Simulation summary

ZrSnSe3S, atomically thin sheet | PET-MAD-S 1.6 (machine-learned potential) | ΔE_mix vs. isostructural 2D ZrSnSe4 and 2D ZrSnS4 9.113 meV/atom